{"formula": "InAlPAs", "sg": "R3m", "case": "(0001) in-plane biaxial strain of +2%", "xc": "PET-OMat-S (machine-learned potential)", "average volume per atom [A^3/atom]": 25.6}